Q: What does HSE06 (on a learned potential's structures, which DFT didn't relax again where its forces were small, with any size correction from that potential's own relaxations, and in HSE06's lattice) give for CaTi2O4 (Cmcm) (ion: Li, by: interstitial, directions: 1)?
A: The migration barrier for interstitial Li along the easiest path, by HSE06 is 2.07 eV.

Q: What does a search for hops corrected in HSE06 (with a learned potential, which alone relaxed some or all structures) give for rhombohedral CoAlO3 (R-3) (ion: Li, by: interstitial, directions: 1)?
A: The migration barrier for interstitial Li along the easiest path, by HSE06 is 2.60 eV.

Task: estimate the a search for hops corrected in HSE06 (with a learned potential, which alone relaxed some or all structures) result for tetragonal Ca3V2H4Si2O8 (I41/acd) (ion: Li, by: interstitial, directions: 1) (remark: here with no correction for the supercell's size).
Answer: migration barrier for interstitial Li along the easiest path, by HSE06 2.43 eV